Computed values

Formula  System  Method  Remark  Result
CH₂CNHC on the Co/Si-terminated (100) surface of CoSi  -  RPBE//rev-vdW-DF2  the same calculation in rev-vdW-DF2 missed its lab check  formation energy (against CH4(g), NH3(g) and H2(g)) 5.63 eV
N on O's site in amorphous In-Ga-Zn oxide (In:Ga:Zn = 1:2:1)  at an O site originally bonded to Ga at 1.95 Å, Ga at 1.98 Å, Zn at 2.03 Å, In at 2.16 Å, Fermi level at the conduction band minimum, against ½N2 and ½O2  HSE06 (relaxed in HSE06)  a learned potential made the glass; not checked against measurements, and a related check on crystals missed; one site in one model  formation energy (charge +1) 5.30 eV; formation energy (charge 0) 4.81 eV; formation energy (charge -1) 3.30 eV
adsorbed Al(CH₃CH(CH₂)CH₃)Cl on CoAl(110) with mixed Al/Co termination  -  rev-vdW-DF2  this method missed its lab check  formation energy (against Al(s), CH4(g), HCl(g) and H2(g)) -0.45 eV
CCC adsorbed on Si-terminated TaSi2(10-12)  -  rev-vdW-DF2  this method missed its lab check; the surface itself rearranges  formation energy (against CH4(g) and H2(g)) 4.28 eV